Calculated properties

Crystal; Symmetry; Case; Method; Remark; Surface energy [J/m2]
hexagonal Zr3Ir2RhGa3; P-62m; (10-10) surface, slab thickness = 18.6 Å; HSE06 hybrid DFT; doubtful: it includes the strain energy of another functional's geometry; 2.26